At the DFT-r2SCAN level, Sc$_{6}$NiGa$_{5}$ [Cmmm] shows a density of states N(E) averaged over approximately E$_{F}$ ± 0.4 eV of 0.599 states/eV per atom.